the aqueous cleavage of the Si-N bond of Si(NH2)2F-NHSiH3 (a cluster model of silicon nitride) by acid hydrolysis with H3O⁺, no further explicit waters, etchant at 1 mol/L, associative path by ωB97M-V/SMD//B3LYP-D4 (remark: this method missed its lab check; with so few waters the separated reactants lie too high, so the etchant seems too reactive) => E_el(reactant complex) − E_el(separated reactants) -108.0 kJ/mol, E_el(TS1) − E_el(separated reactants) for Si–O bond formation with H transfer -52.3 kJ/mol, electronic energy of intermediate 1 (adduct) referenced to the infinitely separated reactants -196.9 kJ/mol, relative electronic energy of TS2 (H transfer, separated reactants as zero) -50.1 kJ/mol, electronic energy of the addition intermediate Int2 relative to the separated-reactant asymptote -174.8 kJ/mol, electronic energy of the silicon–nitrogen bond cleavage transition state (TS3) referenced to the infinitely separated reactants -121.5 kJ/mol
silicon nitride wet-etch step in which H2O cleaves the Si-N bond of the model cluster Si(NH2)2(OH)-NHSiH3 in aqueous solution, 3 further explicit waters, in pure water, associative path by ωB97M-V/SMD//B3LYP-D4 (remark: this method missed its lab check) => E_el(reactant complex) − E_el(separated reactants) -30.6 kJ/mol, ΔE‡_el (separated reactants → TS1, Si-O bond formation) 7.0 kJ/mol, electronic energy of intermediate 1 (adduct) referenced to the infinitely separated reactants 2.8 kJ/mol, electronic energy of the transition state involving 2 hydrogen transfers (TS2) referenced to the infinitely separated reactants 13.6 kJ/mol, electronic energy of the addition intermediate Int2 relative to the separated-reactant asymptote -71.1 kJ/mol, electronic energy of the third saddle point (H transfer) relative to the separated-reactant limit -26.0 kJ/mol
HF-mediated Si–N bond breaking with H3O⁺ participation in the Si(NHSiH3)2(NH2)-NHSiH3 cluster model of SiN_x in aqueous media, 3 further explicit waters, etchant at 1 mol/L, its parts already together, associative path by ωB97M-V/SMD//B3LYP-D4 (remark: this method missed its lab check) => E_el(reactant complex) − E_el(separated reactants) -92.6 kJ/mol, ΔE_el(separated reactants → TS1, Si–F formation + 3 H transfers) -83.6 kJ/mol, electronic energy of intermediate 1 (adduct) referenced to the infinitely separated reactants -140.3 kJ/mol, relative electronic energy of TS2 (H transfer, separated reactants as zero) -129.0 kJ/mol, electronic energy of the addition intermediate Int2 relative to the separated-reactant asymptote -163.0 kJ/mol, electronic energy of the silicon–nitrogen bond cleavage transition state (TS3) referenced to the infinitely separated reactants -122.4 kJ/mol
aqueous-phase B–F hydrolysis of [BF3–F]⁻ with H3O⁺ acting as the acid, 3 further explicit waters, etchant at 1 mol/L, direct path with no adduct by ωB97M-V/SMD//B3LYP-D4 (remark: this method missed its lab check) => E_el(reactant complex) − E_el(separated reactants) -37.8 kJ/mol, electronic energy of the transition state relative to the separated reactants (B-O forms, B-F breaks and 2 H transfers) 75.3 kJ/mol, electronic energy of the post-reaction complex with respect to the separated reactants -9.6 kJ/mol